| compound | symmetry | system | method | remark | ionization potential [eV] |
|---|---|---|---|---|---|
| ordered CuIn$_{0.5}$Al$_{0.5}$O$_{2}$(10$\bar{1}$0) surface | P$\bar{3}$m1 | 5.3 Å film | DFT (PBEsol) | - | 5.04 |
| ordered GaSe$_{0.5}$S$_{0.5}$ | - | neutral Ga vacancy defect ($\mathrm{Vac_{Ga}}$) (next to 1 Ga, 2 S and 1 Se) in a sheet, 36-atom cell | DFT (PBE) | doubtful | 5.81 |
| TiO2 | - | (001) film, about 14 Å thick, with S for the outermost O | DFT (PBEsol) | - | 7.19 |
| zincblende AlP(110) surface | F$\bar{4}$3m | 17.5 Å film | HSE06@PBE | - | 6.18 |